Relaxed structures from a DFT study of the aqueous oxidation of the Si-Si bond of SiF2-Si on an edge of a ten-atom cage cut from silicon and capped with H, as on a (100) face (a cluster model of silicon) by H2O2 with HCl; 3 further explicit waters, its parts already together

They can include metastable forms and fragments. Learned potentials proposed many of the starting structures.

The reactants' complex (1 Cl, 2 F, 23 H, 5 O and 10 Si atoms, singlet), relaxed in B3LYP-D4 in a continuum of water:
41
pbc="F F F"
F 1.211 -0.024 2.495
Si 0.31 -0.171 1.137
F 1.173 -1.282 0.297
Si 0.276 1.857 -0.042
Si -0.683 1.347 -2.125
Si -2.809 0.401 -1.799
Si -4.167 1.944 -0.664
Si -3.24 2.437 1.436
Si -1.095 3.346 1.152
Si -3.095 0.479 2.722
Si -1.791 -1.112 1.591
Si -2.695 -1.573 -0.531
O 0.87 -2.573 -2.244
O 2.195 -2.257 -2.702
Cl 4.038 -4.028 -1.038
O 4.642 -1.308 0.012
O 3.954 -1.009 2.473
O 3.238 0.052 -1.607
H 1.662 2.382 -0.167
H -0.823 2.604 -2.91
H 0.202 0.417 -2.872
H -3.408 0.086 -3.128
H -5.532 1.376 -0.487
H -4.283 3.196 -1.462
H -4.097 3.426 2.151
H -0.477 3.635 2.476
H -1.181 4.619 0.387
H -4.452 -0.091 2.942
H -2.485 0.773 4.047
H -1.598 -2.355 2.388
H -4.065 -2.13 -0.361
H -1.852 -2.591 -1.213
H 3.038 -0.701 2.588
H 4.088 -0.694 -0.617
H 2.775 -2.91 -2.211
H 3.999 -1.853 2.951
H 4.457 -2.262 -0.287
H 0.814 -2.093 -1.394
H 4.326 -1.198 0.981
H 3.771 0.518 -2.27
H 2.788 -0.68 -2.092

The products' complex (1 Cl, 2 F, 23 H, 5 O and 10 Si atoms, singlet), relaxed in B3LYP-D4 in a continuum of water:
41
pbc="F F F"
F -2.547 -0.879 -1.755
Si -1.095 -0.254 -2.06
F -1.033 -0.29 -3.676
Si -0.822 1.941 -1.343
Si -0.414 2.159 0.957
Si 1.578 1.112 1.635
Si 3.322 2.141 0.441
Si 3.039 1.758 -1.86
Si 1.026 2.755 -2.551
Si 3.12 -0.553 -2.289
Si 1.535 -1.724 -1.004
Si 1.79 -1.198 1.268
O -1.717 -0.947 1.26
O 0.008 -1.286 -1.515
Cl -4.983 -3.251 0.349
O -4.149 -0.318 0.839
O -1.23 -0.671 3.793
O -1.903 -3.387 0.56
H -2.052 2.68 -1.74
H -1.593 1.756 1.761
H -0.201 3.62 1.169
H 1.755 1.384 3.091
H 4.632 1.588 0.882
H 3.325 3.607 0.701
H 4.148 2.412 -2.615
H 0.802 2.535 -4.005
H 1.122 4.221 -2.309
H 4.474 -1.052 -1.921
H 2.896 -0.818 -3.738
H 1.649 -3.189 -1.228
H 0.875 -1.996 2.124
H 3.191 -1.561 1.628
H -2.683 -0.62 1.1
H -2.888 -3.444 0.435
H -1.077 0.265 4.001
H -4.514 -1.222 0.643
H -4.224 0.172 0.004
H -0.405 -1.118 4.044
H -1.516 -0.86 2.253
H -1.523 -3.521 -0.323
H -1.716 -1.945 0.995

An intermediate (1 Cl, 2 F, 23 H, 5 O and 10 Si atoms, singlet), relaxed in B3LYP-D4 in a continuum of water:
41
pbc="F F F"
F -2.385 0.05 -1.632
Si -1.323 0.288 -0.297
F -2.663 0.585 0.659
Si -0.178 2.08 -1.303
Si 2.066 2.054 -0.613
Si 3.045 -0.034 -1.056
Si 2.942 -0.422 -3.37
Si 0.699 -0.454 -4.063
Si -0.225 1.661 -3.612
Si -0.371 -2.214 -2.929
Si -0.312 -1.832 -0.614
Si 1.939 -1.789 0.048
O -0.292 0.367 1.277
O -0.425 1.654 1.952
Cl 0.024 -0.217 5.741
O -1.865 1.379 4.091
O -0.71 -1.366 3.068
O -3.241 -0.578 3.073
H -0.788 3.413 -1.022
H 2.846 3.101 -1.333
H 2.177 2.356 0.844
H 4.475 -0.003 -0.626
H 3.597 -1.721 -3.696
H 3.684 0.65 -4.093
H 0.647 -0.715 -5.533
H -1.616 1.738 -4.14
H 0.584 2.671 -4.354
H 0.357 -3.472 -3.264
H -1.771 -2.373 -3.408
H -1.044 -2.919 0.101
H 2.614 -3.064 -0.33
H 2.073 -1.638 1.522
H -0.468 -0.646 2.344
H -2.54 0.678 3.803
H 0.502 1.881 2.155
H -0.368 -1.041 3.966
H -1.295 1.541 3.258
H -1.71 -1.313 3.125
H -1.245 0.914 4.753
H -4.085 -0.96 3.362
H -3.35 -0.291 2.144
